r2SCAN gives HfZnGa5P7 (C222) a crystal density of 4.57 g cm⁻³ and a cohesive energy of 3.78 eV atom⁻¹.
r2SCAN gives Zr$_4$Mn$_3$Fe$_2$Ni$_2$Ru (No. 38) a crystal density of 7.88 g cm⁻³, a decomposition energy (negative if stable) of 100 meV per atom, a cohesive energy of 5.02 eV atom⁻¹ and a density of states at the Fermi level of 0.82 per eV per atom.
r²SCAN+rVV10 predicts that K4Na14Ba9O18 (C2/m) has a crystal density of 4.19 g cm⁻³, a decomposition energy (negative if stable) of 24 meV per atom and a cohesive energy of 3.94 eV atom⁻¹.
r²SCAN+U gives Li$_3$Mn$_2$Al$_3$O$_8$ (No. 166) a crystal density of 3.90 g cm⁻³ and a decomposition energy (negative if stable) of 91 meV per atom.